Simulation summary

Compound & Symmetry & System & Functional & Remark & Result \\
\hline
monoclinic hafnium oxide & P2$_1$/c & V$_{O}$-Nb$_{Hf}$, charge -1, spin 1, on the O site with 4 Hf at a mean 2.20 Å, about C1 symmetry, nucleus: Hf with 7 O at 2.04 to 2.26 Å, 3.41 Å from the atom with the most spin & HSE06 & - & net spin on the atom (in its Voronoi cell) 0.007 electrons; net s spin on the atom (in its PAW sphere) 0.001 electrons; net d spin on the atom (in its PAW sphere) 0.006 electrons \\
V_O near an interface of Hf$_{0.5}$Zr$_{0.5}$O$_2$/SiO$_2$/Si(001) & - & 4.6 Å into the amorphous Hf0.5Zr0.5O2 from interface 2, the first interface of SiO2 with Hf0.5Zr0.5O2, at a site bonded to 2 Hf + 1 Zr & HSE06 & one site in one model; this method missed its lab check & isotropic Zr-91 hyperfine coupling of the atom with the most spin (charge state +1) -133.5 MHz \\
Ge(001)-2x1:H & - & reaction GeH3(g) + H* → GeH4(g) (abstraction by a radical) at a surface Ge atom, A = 2.56 nm² per surface cell & rev-vdW-DF2//r2SCAN+rVV10 & r2SCAN+rVV10 missed its lab check on barriers; no saddle was found; the barrier from the intact adsorbed state is unknown & overall barrier (largest rise from any state to a later one, desorption included) 0.21 eV \\
a-InGaO (In:Ga = 1:2) & - & Ga atom (with a share of the trapped electrons; neighbours O at 1.87, 1.99 and 2.07 Å; nearest metal In at 2.62 Å; 1.78 Å from the defect) at an O vacancy holding one H (charge -1; as H on metal; the missing O was bonded to 2 In and 1 Ga; nearest metals In at 1.6 Å, Ga at 1.8 Å, In at 2.5 Å, Ga at 3.1 Å and Ga at 3.3 Å) & LAK on r2SCAN geometries & such values missed their lab check; a learned potential made the glass; metals trap two of the electrons, and in HSE06 such forms are almost never as stable as charge +1 & quadrupole coupling C_Q of ⁷¹Ga -41.6 MHz; field-gradient asymmetry η 0.15 \\
CHC(C)CC on Al/Ru-terminated RuAl(110) & - & - & optB88-vdW//rev-vdW-DF2 & the same calculation in rev-vdW-DF2 missed its lab check & formation energy (against CH4(g) and H2(g)) 7.76 eV \\
clean β-Mo$_2$N-structure W$_2$N(001), tetragonal phase & - & ordered monolayer of the carboxylic acid C9H18O2 (R-COOH → RCOO* + ½ H2, R = octyl), grafting density 3.64 molecules/nm², 2 per simulation cell & BEEF-vdW on rev-vdW-DF2 geometries & this kind of calculation missed its lab check; such changes were mostly too negative & change in work function on coating -1.27 eV \\
bixbyite indium oxide & - & V$_{O}$-V$_{In}$, 6-fold O-coordinated In site, mean distance 2.19 Å, total magnetic moment 1 μB for q = +2 and 0 μB for q = +1 & HISS & one charge is never the lowest (negative U) & mass-weighted displacement ΔQ between the charge states (+2/+1) 3.41 amu^½ Å; largest displacement of an atom between the charge states (+2/+1) 0.14 Å \\
a-GaZnO (Ga:Zn = 2:1) & - & O atom (bonded to 1 Ga and 3 Zn at 1.86 to 2.11 Å), no defects, quench #5 & r2SCAN & such values missed their lab check; a learned potential made the glass & quadrupole coupling C_Q of ¹⁷O -2.21 MHz; field-gradient asymmetry η 0.70 \\
Al(Me-amd)Cl2 adsorbed on Al-terminated θ-CuAl2(001) & - & Me-amd: N,N'-dimethylacetamidinate & detailed balance with unit sticking on r2SCAN+rVV10//rev-vdW-DF2 & the same calculation in rev-vdW-DF2 missed its lab check on binding energies & log10 of the desorption rate constant in s⁻¹ (200 °C) 0.4 \\
a shorted capacitor of polar (Pca21) Hf0.5Zr0.5O2 (001) between Mo(110) electrodes & - & 8 cation planes thick, ordered alloy, bcc Mo strained to fit the film, single domain, polarization counted from cubic fluorite, with Sn in place of all the outermost cations at its top interface, at the top electrode & RPBE on r2SCAN+rVV10 geometries & the same calculation in r2SCAN+rVV10 missed its lab check; an interface reacted; includes any change in the interface's bonding & change in the electron barrier on polarization switching (pointing away from the electrode minus toward it) 0.60 eV \\
dissociation of adsorbed Si$_3$H$_8$ into adsorbed SiH$_3$SiHSiH$_3$ and adsorbed H on the Si-terminated (011) surface of IrSi (b < a < c setting) precovered with 5.1 F per nm² & - & in-plane cell area 1.57 nm² & RPBE//rev-vdW-DF2 & a bond is so stretched that an adsorbate may be little more than its pieces; an adsorbed state may be short-lived; the saddle is mainly another motion than the bond's breaking & reverse activation barrier from the separately adsorbed products 1.61 eV \\
interstitial H near SiO$_2$ on Si-strained Si$_{0.75}$Ge$_{0.25}$(001) & - & 0.6 Å inside a-SiO$_2$ from interface 1, Si coordination number 1 (q = +1) and 1 (q = -1) & HISS & one site in one model; includes a wider rearrangement of the stack; its rebonding leaves an atom further out short of a bond; the same calculation in HSE06 missed its lab check & transition level above valence band of Si0.75Ge0.25 (+1/0) 0.77 eV \\